First-principles data

Q: What does GGA-PBEsol give for B1 lead sulfide?
A: The shear modulus (Hill average) is 33.82 GPa, the Young's modulus (Hill average) is 85.35 GPa, the elastic constant C11 is 150.5 GPa, the elastic constant C12 is 14.31 GPa and the elastic constant C44 is 20.30 GPa.
Measurements on it find a shear modulus of 32.6 GPa (galena, isotropic mean value for mineral), a Young's modulus of 71.5 GPa (galena), a C11 of 127 GPa (galena, single crystal, 298 K), a C12 of 29.8 GPa (galena, single crystal, 298 K) and a C44 of 24.8 GPa (cubic).